First-principles data

crystal; space group; functional; result
orthorhombic Ir2CuB; Cmcm, #63; r2SCAN meta-GGA; "nearest neighbours (Ir–B) 2.16 Å; nearest neighbours (Cu–B) 2.45 Å"
tetragonal MgCrRh4In2; P4/mmm, #123; r2SCAN meta-GGA; "nearest neighbours (Cr–Rh) 2.69 Å; nearest neighbours (Rh–In) 2.69 Å; nearest neighbours (Mg–Rh) 2.73 Å"
Ni2InAl; P4/mmm; r2SCAN meta-GGA; "nearest neighbours (Ni–Al) 2.47 Å; nearest neighbours (Ni–In) 2.73 Å"
rhombohedral RbKHF; R3m, #160; r2SCAN meta-GGA; "nearest neighbours (K–F) 2.72 Å; nearest neighbours (K–H) 2.81 Å; nearest neighbours (Rb–F) 2.81 Å"
triclinic C24H46Cl2P2Pd; P-1, #2; r²SCAN+rVV10; "nearest neighbours (C–H) 1.09 Å; nearest neighbours (C–P) 1.83 Å; nearest neighbours (Pd–Cl) 2.32 Å"
orthorhombic Sr2PtH6; Cmce, #64; r2SCAN meta-GGA; "nearest neighbours (Pt–H) 1.65 Å; nearest neighbours (Sr–H) 2.45 Å"
triclinic HgGa2Te3Se; P1, #1; r²SCAN+rVV10; "nearest neighbours (Ga–Se) 2.43 Å; nearest neighbours (Ga–Te) 2.62 Å; nearest neighbours (Hg–Se) 2.72 Å"
monoclinic Na2ScZrS4; P2/m, #10; r2SCAN meta-GGA; "nearest neighbours (Sc–S) 2.60 Å; nearest neighbours (Zr–S) 2.60 Å; nearest neighbours (Na–S) 2.82 Å"
tetragonal Ba2CuN2; I4/mmm, #139; r2SCAN meta-GGA; "nearest neighbours (Cu–N) 1.79 Å; nearest neighbours (Ba–N) 2.75 Å"
FrRbVSe3; C2/m; r²SCAN+rVV10; "nearest neighbours (V–Se) 2.27 Å; nearest neighbours (Rb–Se) 3.43 Å; nearest neighbours (Fr–Se) 3.62 Å"
ScTaCo2Bi2; Pmn21; r2SCAN meta-GGA; "nearest neighbours (Ta–Co) 2.42 Å; nearest neighbours (Co–Bi) 2.57 Å; nearest neighbours (Sc–Co) 2.66 Å"
orthorhombic La2SiN3; Cmce, #64; r2SCAN meta-GGA; "nearest neighbours (Si–N) 1.73 Å; nearest neighbours (La–N) 2.56 Å"
tetragonal Au2PtIn; P4/mmm, #123; r2SCAN meta-GGA; "nearest neighbours (Au–Au) 2.89 Å; nearest neighbours (Pt–In) 2.89 Å"
monoclinic ZrNbNiSi2; C2/m, #12; r2SCAN meta-GGA; "nearest neighbours (Ni–Si) 2.25 Å; nearest neighbours (Nb–Si) 2.63 Å; nearest neighbours (Zr–Si) 2.74 Å"
hexagonal Ti5Si3C; P63/mcm, #193; r2SCAN meta-GGA; "nearest neighbours (Ti–C) 2.15 Å; nearest neighbours (Ti–Ti) 2.58 Å; nearest neighbours (Ti–Si) 2.60 Å"
monoclinic Cs2U4Nb4O23; Cm, #8; r2SCAN meta-GGA; "nearest neighbours (U–O) 1.80 Å; nearest neighbours (Nb–O) 1.85 Å; nearest neighbours (Cs–O) 3.18 Å"
rhombohedral ZnTi(SO4)3; R3c, #161; r2SCAN meta-GGA; "nearest neighbours (S–O) 1.44 Å; nearest neighbours (Ti–O) 1.93 Å; nearest neighbours (Zn–O) 2.06 Å"
hexagonal Tm6CoBi2; P-62m, #189; r²SCAN+rVV10; "nearest neighbours (Tm–Co) 2.79 Å; nearest neighbours (Tm–Bi) 3.20 Å"
Ba6RhPt2Au; R3; r2SCAN meta-GGA; "nearest neighbours (Ba–Rh) 3.07 Å; nearest neighbours (Ba–Pt) 3.16 Å; nearest neighbours (Ba–Au) 3.31 Å"
rhombohedral Y8CAs3Te3; R-3m, #166; r²SCAN+rVV10; "nearest neighbours (Y–C) 2.55 Å; nearest neighbours (Y–As) 2.81 Å; nearest neighbours (Y–Te) 3.08 Å"
Fr2AgAmCl6; Fm-3m; r²SCAN+rVV10; "nearest neighbours (Am–Cl) 2.69 Å; nearest neighbours (Ag–Cl) 2.70 Å; nearest neighbours (Fr–Cl) 3.81 Å"
monoclinic Ag2Te2Se; C2/m, #12; r²SCAN+rVV10; "nearest neighbours (Te–Te) 2.68 Å; nearest neighbours (Ag–Se) 2.78 Å"
triclinic Ti3TaO8; P1, #1; r²SCAN+U; "nearest neighbours (Ti–O) 1.87 Å; nearest neighbours (Ta–O) 1.90 Å"
tetragonal LaCuZnSi2; I-4m2, #119; r2SCAN meta-GGA; "nearest neighbours (Si–Si) 2.40 Å; nearest neighbours (Cu–Si) 2.47 Å; nearest neighbours (Zn–Si) 2.47 Å; nearest neighbours (La–Si) 3.21 Å"